DFT results

With HSE06 (partly with r2SCAN force constants) + T-matrix and Boltzmann transport, we obtain for Ti_{Al} in w-aluminum nitride (neutral charge state, 1 unpaired electron, defect concentration 1 × 10²⁰ cm⁻³) (remark: the same calculation in r2SCAN missed its lab check; leaves out scattering by the defect's spin or reorientation) a κL (⊥ c, 300 K) of 162 W/(m K). With PBE0-D3(BJ)/SMD//B3LYP-D4, we obtain for the aqueous cleavage of the Ge-Si bond of GeH(OH)2-SiH3 (a cluster model of SiGe) by HF2⁻ with NH4⁺ (3 further explicit waters, etchant at 1 mol/L, its parts already together, associative path) (remark: this method missed its lab check; no saddle was found, so a constrained structure stands in for it) a ΔG‡(TS1) vs. separated reactants (Ge–F formation, 25 °C) of 51.3 kJ mol⁻¹. Calculations on an N atom (in C8H24HfN4; bonded to 2 C and Hf, and to Si of the surface) of reacted Hf(NMe2)4 (turned into C8H24ClHfN4 (with Cl from the slab, on Si)) on Si0.5Ge0.5(100)-(2×1) slab whose dimer atoms each carry one Cl (adsorption density 0.82 nm⁻²) with r2SCAN on r2SCAN+rVV10 geometries (remark: one random arrangement of the alloy; other products may be lower) yield a ground-state q_Bader(N) of -1.50 e, a Bader charge of N with the core hole (hole charge included) of -1.32 e and a gain in QTAIM electron population of the adsorbate due to the core hole (exaggerates the charge transfer) of 0.24. Calculations on the reaction In-O + NH3 → In-NH2 + H-O of one molecule with one In-O bond in a-InGaZnO4 (lowest identified by screening such bonds) with r2SCAN on r2SCAN+rVV10 geometries (remark: barely checked against measurements; a learned potential made the glass; probably about 0.2 eV too low, to judge by coupled cluster on molecules; the search is unsure in glasses with a metal) yield a barrier height ΔE‡ relative to the infinitely separated molecule and glass of 1.02 eV. With HSE06 ΔSCF on r2SCAN+rVV10 geometries, we obtain for a surface O atom (bonded to H and Zr, and to Hf of the adsorbate; 0.1 Å below the adsorbate-free surface's top heavy atom; one of 2 alike) beside the adsorbed product of the step O-H* + Hf(NEtMe)4 → O-Hf(NEtMe)3* + HNEtMe on hydroxylated (-111) surface of monoclinic ZrO2 (2.3 terminal OH/nm², 2.3 bridging OH/nm², 2.3 H2O/nm²) (adsorption density 0.75 nm⁻²) (remark: its lab check passed, but had no case like this; the product may have lower forms) a BE(O 1s) relative to E_vac of the surface prior to adsorption (single-line experimental calibration) of 536.11 eV and an O 1s BE shift from the substrate signal of 1.61 eV. With DFT-HSE06, we obtain for a V_O carrying 2 extra H atoms near the Al2O3/GaN(0001) heterointerface (Ga-face (0001) GaN/a-Al2O3 interface 1, 0.8 Å into the Al2O3) (remark: one site in one model; a lower structure may be missing; the passivant doesn't stay bonded at the defect; a nearby site is lower; a lower state of another sort isn't counted; includes a wider rearrangement of the stack; not checked against measurements) a binding energy (positive if bound) relative to 2 separate atoms of interstitial H 5.1 Å into the amorphous Al2O3 (Fermi level at the VBM of GaN) of -3.45 eV. Calculations on the reaction Cu(dmap)2* → Cu(CH3N(CH3)CH2C(CH3)O)(dmap)* + H* on Al/Cu-terminated η2-CuAl(001) (axes b < c < a) (dmap: 1-dimethylamino-2-propoxide) with rev-vdW-DF2 (remark: it probably has a faster way to split) yield a breaking C-H bond distance at the TS of 2.09 Å, an imaginary frequency of the transition state (magnitude, rigid slab) of 373 cm^-1, a Q_ads^TS (Bader, net) of -1.76 e and a ZPE difference between transition state and initial state of -0.26 eV. Calculations on H2 adsorbed on the Ru(0001) surface precovered with 5.9 × 10^14 CO/cm² (surface cell area 1.02 nm²) with optB88-vdW//rev-vdW-DF2 (remark: the same calculation in rev-vdW-DF2 missed its lab check on clean surfaces; it may split as it lands) yield a shift in adsorption energy vs. the clean surface (positive if weaker) of 0.07 eV. Calculations on metal–ligand bond scission on Ir(100) (Ir(cyclo[C(CH2CH2)CHCHCHCH])(cod)* → Ir(cod)* + cyclo[C(CH2CH2)CHCHCHCH]*) (cod: 1,5-cyclooctadiene) with harmonic transition-state theory on rev-vdW-DF2 (remark: this method missed its lab check on barriers; an adsorbate's ring lies on the surface, and has nearly left its metal; close to its periodic image, so may depend on the cell's size; the barrier may be far too high, as the path may not begin at the reactant's lowest pose; no saddle, as the path falls straight to the products) yield a decadic logarithm of the forward rate coefficient in s⁻¹ at 200 °C of 6.9, a decadic logarithm of the forward rate coefficient in s⁻¹ at 300 °C of 7.9 and a decadic logarithm of the forward rate coefficient in s⁻¹ at 400 °C of 8.6. Calculations on O_{P} in ordered In0.25Al0.75P (P-43m) (alloy with ordered site occupancies) with DD-RSH-CAM (remark: this method missed its lab check) yield an ε(1+/1−) − Ev of 1.53 eV and an Ec − ε(1+/1−) of 1.02 eV. Calculations on the splitting of surface-bound SiH2Cl2 into adsorbed SiHCl2 and one hydrogen adatom on the silicon-terminated (112) face of tetragonal WSi2 precovered with 12.9 oxygen atoms per square nanometer (surface cell area 1.24 nm²) with harmonic transition-state theory on RPBE//rev-vdW-DF2 (remark: the surface itself rearranges; the barrier may be too high, as the path starts above the reactants' lowest state; the layer rearranges into a higher form than its reference, and a lower one may exist; may include a further rebuilding of the surface) yield a log10(k_rev/s⁻¹) at 300 °C, per site at unit coverages of -6.5. With rev-vdW-DF2, we obtain for the dissociation of adsorbed N2H4 to adsorbed NH2NH and H on Mo(321) with 1.8 preadsorbed acetylacetonate ligands per nm² (1.67 nm² cell, acac: acetylacetonate) (remark: this method missed its lab check on clean surfaces' barriers; the layer has a lower arrangement that the search missed) a reaction barrier measured from the adsorbed reactant of 0.51 eV and a transition-state energy relative to the separately adsorbed products of 1.78 eV.